Calculated properties

r2SCAN gives CaNiAsH2 (space group P63/mmc, #194) a reflectance (450 nm) of 44 %, a reflectance (550 nm) of 39 %, a reflectance (633 nm) of 34 % and a reflectance (650 nm) of 34 %.
r2SCAN predicts that Ti6NbIr5 (space group Cmmm, #65) has a reflectance (450 nm) of 53 %, a reflectance (550 nm) of 62 %, a reflectance (633 nm) of 65 % and a reflectance (650 nm) of 65 %.
r2SCAN predicts that SrAgGe (space group Imm2, #44) has a reflectance (450 nm) of 56 %, a reflectance (550 nm) of 51 %, a reflectance (633 nm) of 47 % and a reflectance (650 nm) of 46 %.
r2SCAN predicts that Zr3Ga3Al (space group C2/m, #12) has a reflectance (450 nm) of 45 %, a reflectance (550 nm) of 47 %, a reflectance (633 nm) of 48 % and a reflectance (650 nm) of 49 %.
r2SCAN predicts that Ti3IrAl2C (space group Fd-3m, #227) has a reflectance (450 nm) of 46 %, a reflectance (550 nm) of 48 %, a reflectance (633 nm) of 49 % and a reflectance (650 nm) of 49 %.
r2SCAN predicts that zirconium diphosphide (ZrP2) (space group Pnma, #62) has a reflectance (450 nm) of 50 %, a reflectance (550 nm) of 47 %, a reflectance (633 nm) of 46 % and a reflectance (650 nm) of 46 %.
r2SCAN gives Sr2Au4Ga3Sb (space group P-4m2, #115) a reflectance (450 nm) of 54 %, a reflectance (550 nm) of 62 %, a reflectance (633 nm) of 63 % and a reflectance (650 nm) of 63 %.
r2SCAN gives Ba2PdZn6Ga (space group R-3m) a reflectance (450 nm) of 57 %, a reflectance (550 nm) of 57 %, a reflectance (633 nm) of 59 % and a reflectance (650 nm) of 61 %.